| Compound | Case | Theory | Remark | Ge 2p XPS chemical shift relative to the defect-free host [eV] | Initial-state contribution to the Ge 2p core-level shift relative to the perfect crystal [eV] | Core-hole screening component of the germanium 2p XPS chemical shift vs. the defect-free crystal [eV] |
|---|---|---|---|---|---|---|
| rutile germanium dioxide | oxygen divacancy (v(O)–v(O)), charge 0, atom: Ge with 3 O at 1.87 to 1.96 Å, 1.3 Å from the defect | r2SCAN ΔSCF | such values missed their lab check | -0.86 | -0.15 | -0.71 |